Crystal; Case; Functional; Remark; Result
O interstitial in a TiN(001)/amorphous Al2O3/TiN(001) stack with 5.2 additional O per nm²; 2.1 Å from the electrode's outer plane at interface 2, 8.6×10¹³ per cm²; HSE06; "one site in one model; the defect moves or rebonds away from this site; includes another atom's leaving its site; includes a wider rearrangement of the stack; not checked against measurements"; E_f(E_F,electrode) relative to molecular O2 -1.72 eV
interstitial H in a stack of monoclinic HfO2(010) between TiN(001) electrodes with 7.5 more O per nm²; 2.1 Å from the electrode's outer plane at interface 1, 9.4×10¹³ per cm²; HSE06; "one site in one model; not checked against measurements"; E_f(E_F,electrode) relative to molecular H2 -0.42 eV
interstitial H in a stack of amorphous HfO2 and amorphous SiO2 between TiN(001) electrodes with 1.7 more O per nm²; 2.3 Å from the electrode's outer plane at interface 2 (with the amorphous SiO2), 8.6×10¹³ per cm²; r²SCAN; "one site in one model; not checked against measurements"; E_f(E_F,electrode) relative to molecular H2 0.10 eV
substitutional La_Zr in a TiN(111)/o-Hf0.5Zr0.5O2/TiN(111) stack; 2.5 Å from the electrode's outer plane at interface 1, at a site bonded to 6 O, 6.3×10¹³ per cm²; r²SCAN; "one site in one model; far spins add noise; not checked against measurements"; formation energy at the electrode Fermi level, referenced to dhcp La and hcp Zr -0.83 eV
interstitial O in a stack of monoclinic ZrO2(010) between TiN(001) electrodes with 5.5 more O per nm²; 10.4 Å from the electrode's outer plane at interface 1, in the monoclinic ZrO2, 9.2×10¹³ per cm²; LAK; "one site in one model; the defect moves or rebonds away from this site; a lone defect's would differ; only one void was searched; not checked against measurements"; E_f(E_F,electrode) relative to molecular O2 -0.53 eV
an O vacancy in a stack of amorphous Al2O3 between Mo(110) electrodes with 6.2 more O per nm²; 5.9 Å from the electrode's outer plane at interface 2, in the amorphous Al2O3, at a site bonded to 3 Al, 8.9×10¹³ per cm²; r²SCAN; "one site in one model; not checked against measurements"; "E_f(E_F,electrode) relative to molecular O2 6.72 eV; reaction energy for O scavenging from this site by the electrode, interstitial incorporation in its interior (negative = exothermic) 5.58 eV; interface segregation energy of O from this site, nearer interface (negative if favourable) 2.61 eV"
Si on Mo's site in a stack of monoclinic HfO2(010) between Mo(110) electrodes with 5.6 more O per nm²; in the electrode's outer plane at interface 1, at a site bonded to 9 Mo + 2 O, 9.4×10¹³ per cm²; HSE06; "one site in one model; includes another atom's leaving its site; includes a wider rearrangement of the stack; a hybrid's energy for a metal is a doubtful reference; not checked against measurements"; formation energy at the electrode's Fermi level (against Si and bcc Mo) -0.86 eV
V_O in a TaN(001)/a-HfO2/TaN(001) stack; 7.2 Å from the electrode's outer plane at interface 2, in the amorphous HfO2, at a site bonded to 3 Hf, 8.0×10¹³ per cm²; HSE06; "one site in one model; not checked against measurements"; "E_f(E_F,electrode) relative to molecular O2 5.77 eV; reaction energy for O scavenging from this site by the electrode, interstitial incorporation in its interior (negative = exothermic) 5.24 eV; O scavenging energy, site to pre-existing electrode N vacancy (negative if favorable) 4.23 eV; interface segregation energy of O from this site, nearer interface (negative if favourable) 1.63 eV"
extra H atom at an interstitial site in a stack of monoclinic HfO2(001) between Ti3AlC(001) electrodes; 8.5 Å from the electrode's outer plane at interface 1, in the monoclinic HfO2, 7.5×10¹³ per cm²; r²SCAN; "one site in one model; only one void was searched; not checked against measurements"; E_f(E_F,electrode) relative to molecular H2 0.48 eV
La on Hf's site in a stack of monoclinic HfO2(010) between Pt(111) electrodes; 2.3 Å from the electrode's outer plane at interface 1, at a site bonded to 7 O, 9.4×10¹³ per cm²; LAK; "one site in one model; includes another atom's leaving its site; run without spin; not checked against measurements"; formation energy at the electrode Fermi level, referenced to dhcp La and hcp Hf 0.53 eV
Cl-for-O substitutional defect in an m-HfO2(010) MIM capacitor (W(110) electrodes, excess O of 5.6 × 10¹⁴ atoms/cm²); 2.1 Å from the electrode's outer plane at interface 1, at a site bonded to 2 Hf + 2 W, 9.4×10¹³ per cm²; LAK; "one site in one model; the defect moves or rebonds away from this site; includes another atom's leaving its site; includes a wider rearrangement of the stack; not checked against measurements"; defect formation energy, E_F set by the metal electrode, μ from the total energies of the Cl2 and O2 molecules 4.37 eV